Calculated properties

ωB97M-V/SMD//B3LYP-D4 predicts that the aqueous cleavage of the B-O bond of B(OH)F-OSi(OH)3 (a cluster model of borosilicate glass) by H2F3⁻ (3 further explicit waters, etchant at 1 mol/L, associative path) (remark: this method missed its lab check; rough, as its top isn't a saddle) has a Gibbs energy barrier at 25 °C (largest rise from the reactants or any minimum reached first, even off the path) of 39.5 kJ/mol and a log10 of the Eyring rate per bond in s⁻¹ (25 °C, 1 mol/L of etchant) of 5.9. ωB97M-V/SMD//B3LYP-D4 gives silicon–carbon bond scission by the NH2O⁻ ion in water for SiC or SiCO modeled as the cluster SiF3-CH2SiH3 (extra explicit waters: 3, etchant: 1 M, mechanism: associative) (remark: this method missed its lab check) a Gibbs energy barrier at 25 °C (largest rise from the reactants or any minimum reached first, even off the path) of 127.6 kJ/mol, a log10 of the Eyring rate per bond in s⁻¹ (25 °C, 1 mol/L of etchant) of -9.6 and a log10 of the second-order Eyring rate constant per bond in L mol⁻¹ s⁻¹ (25 °C, dilute limit) of 2.6. PBE0-D3(BJ)/SMD//B3LYP-D4 predicts that aqueous-phase Si–O bond cleavage by H2O in a Si(CH3)(OH)2-OH cluster model of low-k organosilicate glass (3 additional explicit water molecules, pure water, associative mechanism) (remark: this method missed its lab check) has a Gibbs energy barrier at 25 °C (largest rise from the reactants or any minimum reached first) of 110.4 kJ/mol and a log10 of the Eyring rate per bond in s⁻¹ (25 °C, in pure water) of -6.6. ωB97M-V/C-PCM//B3LYP-D4 predicts that hydrolysis of the Si–N bond in the silicon nitride cluster model Si(OH)3-NHSiH3 by water in aqueous solution (in pure water, 4 extra waters treated explicitly, associative pathway other than the most favorable one found) (remark: this method missed its lab check; ωB97M-V's Si-N barriers are far below those from measured etch rates) has a Gibbs energy barrier at 25 °C (largest rise from the reactants or any minimum reached first) of 93.0 kJ/mol.